DFT-r2SCAN predicts that triclinic RbS2VO7 (P1) has a magnetic moment of 0.18 Bohr magnetons per atom.

GLLB-SC predicts that tetragonal Ga6P5As (P-4m2) (-0.5% strain applied along the [100] axis) (remark: doubtful) has an electron band mass of 0.32 m_0.

LAK predicts that an ultrathin sheet of WO2 has a calculated bandgap of 1.71 eV.

DFT-PBEsol predicts that Ni4GeSi3 (P21) (at 6 GPa) has a cell volume per atom of 11.8 A^3/atom.

DFT-PBEsol gives half-Heusler MnIrSb (F-43m) a ρ of 11.18 g/cm3, an average nearest-neighbor distance of 2.611 Å, an a-axis lattice constant of 6.030 Å and an average of the 8 shortest interatomic distances from the Ir site of 2.611 Å. As measured, it has a = 6.164 Å (C1_b half-Heusler, 298 K).

GFN1-xTB (tight binding) gives trigonal WSSe (P-3m1) (-1.2% strain applied along the [1-100] axis) a cell volume per atom of 17.8 A^3/atom.

RPBE predicts that layered MnLi2O3 (C2/m) (-0.75% strain applied along the [100] axis) (remark: not the ground state) has a magnetic moment of 0.50 Bohr magnetons per atom.

PET-OMat-S (machine-learned potential) predicts that hexagonal MnTe (P6_3/mmc) ([0001]–[1-100] shear strain: +0.75%) (remark: doubtful: it relaxed to a cell whose proportions differ from the given one's by over 8%) has an E(ε) − E(0) of 0.116 meV per atom and a shear stress of 0.184 GPa.

DFT-r2SCAN gives orthorhombic Ta10Ge3Si3 (Fmm2) a cell volume per atom of 16.2 A^3/atom.

GFN1-xTB (tight binding) gives an ultrathin sheet of PtSSe (both in-plane lattice constants changed by +1.6%) an E(ε) − E(0) of 4.367 meV per atom and an avg. in-plane σ2D (tension > 0) of 1.113 N/m.

PET-OMat-S (machine-learned potential) predicts that rhombohedral HgBe3S2Se2 (R3m) (remark: without LO-TO splitting) has a highest Γ-point phonon frequency of 602 1/cm.

DFT-HSE06 gives CoCO3 (R-3c) (+3% uniaxial strain along [0001], other dimensions held) a calculated bandgap of 4.65 eV.